Computed values

monoclinic zirconia, As atom occupying an O lattice site, O site type: 3 × Zr at mean 2.09 Å, spin polarization 0 μB at q = +1 and 1 μB at q = 0, metastable minimum used for q = +1 by r2SCAN (remark: it has rearranged away from the named sites; a lower electronic state was found; one charge is never the lowest (negative U); the host also self-traps holes; such energies were too low in their lab check) -> classical (Franck-Condon) emission energy for radiative hole capture at charge 0 1.25 eV
an O vacancy with added 2 H near the interface of La-doped HfO2/SiO2 on Si(001), 0.2 Å into the amorphous HfO2 from interface 2, the first interface of SiO2 with HfO2 by HISS (remark: one site in one model; the passivant doesn't stay bonded at the defect; its depth differs with its charge; the same calculation in HSE06 missed its lab check) -> +4/+2 trap level above the silicon valence band edge 0.49 eV
clean Ir(111), C atom (in C10H9Co2O4; bonded to 3 H and C; one of 3 alike) of reacted dicobalt hexacarbonyl tert-butylacetylene (split into C10H9Co2O4 (on Ir), 2 × CO (on Ir) and H (on Ir)), θ = 0.63 nm⁻² by r²SCAN on r²SCAN+rVV10 geometries (remark: other products may be lower) -> net Bader charge of the carbon atom in the ground state -0.01 e, difference between the highest and lowest initial-state C 1s shifts of like atoms 0.09 eV
short-circuited metal-insulator-metal stack (metal: Mo(110), insulator: wurtzite Al0.67Sc0.33N(0001)), 8 cation planes thick, ordered alloy with zigzag chains of the rarer cation, bcc Mo strained to fit the film, abrupt single-domain model, with Pt in place of the metal of the electrode's first plane at its top interface, at the bottom electrode by r²SCAN+rVV10 (remark: this method missed its lab check; an electrode reconstructed; includes any change in the interface's bonding) -> ferroelectric modulation of the electron barrier height (polarisation away from minus towards the electrode) -0.30 eV, λ_eff -0.013 angstrom
gas-phase reaction between GeH4 and NH2 yielding GeH3 and NH3 by abstraction by CCSD(T)//ωB97X-D3(BJ) -> 298 K reaction enthalpy -86.3 kJ mol⁻¹
hafnium oxide in Pca21, Sr–Sr complex (Sr_Hf–Sr_Hf), charge -1, spin 1/2, about C1 symmetry, nucleus: Sr with 8 O at 2.33 to 2.96 Å, part of the defect, 2.33 Å from the atom with the most spin by HSE06 (remark: the electron may be partly the host's own; the isotropic part lacks core polarization) -> smallest-magnitude principal value of the ⁸⁷Sr hyperfine tensor -12.3 MHz, ⁸⁷Sr hyperfine principal value A_2 (ordered by magnitude) -12.4 MHz, principal HFCC A(⁸⁷Sr), greatest in magnitude -33.3 MHz
AlN(0001), with NH2 on three in four of the top Al atoms and NH3 on the rest, recoil ejection of H from the surface, kick along the outward normal to the H atom, which has 1 H-N bond to the surface and is outermost, 1.00 nm² cell at 0 K by PBEsol on r²SCAN geometries (remark: not checked against measurements) -> E_removal (neutral H to infinite separation, unrelaxed) 5.25 eV
C-type yttrium oxide, N–N complex (N_O–N_O), charge +1, spin 1/2, about C2 symmetry, nucleus: O with 4 Y at 2.23 to 2.34 Å, 4.63 Å from the atom with the most spin, mean of 4 alike by DD-PBE0 on HSE06 geometries -> ¹⁷O isotropic hyperfine coupling constant -2.40 MHz, ¹⁷O anisotropic HFCC A_aniso (A∥ = A_iso + 2A_aniso) -0.71 MHz, ¹⁷O NQCC -0.84 MHz, Voronoi atomic spin population ρ 0.004 electrons
amorphous In-Ga-O with In:Ga = 1:5, O atom (bonded to 1 In and 3 Ga at 1.90 to 2.20 Å), quenched sample no. 7, free of defects by r²SCAN with semicore states (remark: such values missed their lab check; a learned potential made the glass) -> nuclear quadrupole coupling constant C_Q of ¹⁷O 3.15 MHz
gaseous Cu(CO), name: carbonylcopper by binary-encounter-Bethe (BEB) theory on G0W0 levels//ωB97X-D3(BJ) (remark: not checked against measurements) -> total electron ionization cross section at 50 eV 6.88 Å², total electron ionization cross section at 70 eV 7.42 Å², total electron ionization cross section at 100 eV 7.55 Å², total electron ionization cross section at 200 eV 6.74 Å², total electron ionization cross section at 500 eV 4.60 Å², total electron ionization cross section at 1000 eV 3.02 Å²
amorphous Ga-Zn-O with Ga:Zn = 1:2, O atom (of those within 4 Å) whose 1s level changes most at an O vacancy (charge 0) by r²SCAN with half a core hole (remark: such values missed their lab check; a learned potential made the glass; some sites include a lasting rearrangement of the glass) -> O K-edge absorption onset shift relative to the same atom without the defect, maximum over 28 sites 0.36 eV, SD (1σ) of the shift in O K-edge XANES onset energy over 28 sites 0.39 eV, mean change in the oxygen K-edge X-ray absorption onset energy of the same atom on introducing the defect (6 sites coordinated to 2 Ga and 1 Zn) -0.51 eV, mean change in the oxygen K-edge X-ray absorption onset energy of the same atom on introducing the defect (5 sites coordinated to 1 Ga and 2 Zn) -0.38 eV, mean change in the oxygen K-edge X-ray absorption onset energy of the same atom on introducing the defect (5 sites coordinated to 1 Ga and 3 Zn) -0.75 eV, O K-edge XANES onset-energy shift relative to the defect-free host at the same atom, averaged over the 8 sites coordinated by 4 Zn -0.26 eV
acac ligand detachment from Mo(acac)3* to give Mo(acac)2* + acac* on Mo(110) with H preadsorbed at 9.1 × 10¹⁴ atoms/cm², 1.75 nm² cell, acac: acetylacetonate by optB88-vdW//rev-vdW-DF2 (remark: the same calculation in rev-vdW-DF2 missed its lab check on clean surfaces' barriers) -> transition-state energy relative to the adsorbed reactant 0.46 eV, transition-state level on the energy profile, with the gas-phase reactant as zero -4.85 eV
amorphous indium gallium zinc oxide with an atomic ratio of In:Ga:Zn = 1:2:1, O atom (bonded to 1 In, 2 Ga and 1 Zn; to 1 In and 2 Ga without the defect; 2.90 Å from the defect) at interstitial H (charge -1; as a hydroxyl; nearest metals Zn at 2.3 Å, Zn at 2.4 Å, Zn at 2.6 Å, Ga at 2.8 Å and Ga at 3.5 Å) by r2SCAN (remark: such values missed their lab check; a learned potential made the glass; metals trap two of the electrons, and in HSE06 such forms are almost never as stable as charge +1; includes a lasting rearrangement of the glass) -> nuclear quadrupole coupling constant C_Q of ¹⁷O -2.95 MHz, electric field gradient asymmetry parameter 0.74
3C-silicon carbide in F-43m, vacancy–B complex (V_Si–B_Si), lowest formation energy configuration for each q by HSE06 (remark: the spin is unsure; the pair may not be bound; not checked against measurements) -> trace of the relaxation volume tensor for q = -2, E_F at the VBM -3.3 Å3, relaxation volume for q = -2, E_F at the CBM -2.5 Å3, (dE_f/dε_∥)_min over orientations, (001) biaxial strain, tension positive, q = -2, E_F = E_VBM 33 meV/%, upper bound over defect orientations of the formation energy change per unit tensile biaxial strain in the (001) plane, charge -2, Fermi level at VBM 80 meV/%, strain derivative of the defect formation energy for uniaxial stress along [110] (tensile strain positive), charge state -2, E_F at the VBM, minimum over defect orientations 1 meV/%, max. dE_f/dε over orientations (uniaxial stress ∥ [110], tensile ε > 0, q = -2, E_F = E_VBM) 55 meV/%
diamond cubic silicon, vanadium interstitial next to Au on a lattice site, spin-polarized, total moment 2 μB at charge state +2 and 1 μB at charge state +1 by HSE06 (remark: may be a broken-symmetry spin state; such energies were too low in their lab check) -> classical (Franck-Condon) emission energy for radiative electron capture at charge +2 0.96 eV, optical ionization energy (vertical) for hole detrapping from charge +2 0.18 eV
rutile SnO2 in P42/mnm, Ga on Sn's site next to Ta on Sn's site, charge +1, spin 1/2, about Cs symmetry, nucleus: Ga with 5 O at 1.94 to 2.16 Å, part of the defect, 2.16 Å from the atom with the most spin by HSE06 -> nuclear quadrupole coupling constant (NQCC) of gallium-69 24.2 MHz, asymmetry parameter η 0.59, Voronoi atomic spin population ρ -0.007 electrons, net s-electron spin within the atom's projector augmented-wave sphere -0.002 electrons, p-orbital spin population in the atom's PAW sphere -0.005 electrons, integrated d spin density inside the atomic PAW sphere -0.002 electrons